[PET-OMat-S (machine-learned potential)] orthorhombic Au₁₂In₃Sb (space group Fmm2) (remark: doubtful: the cell and its end members may not have kept one structure): energy of mixing from Au3In and Au3Sb in the Pmmn structure = 0.372 meV/atom
[GGA-PBEsol] orthorhombic Au₁₂InSb₃ (space group Fmm2) (remark: doubtful: the cell and its end members may not have kept one structure): energy of mixing from Au3In and Au3Sb in the Pmmn structure = -4.801 meV/atom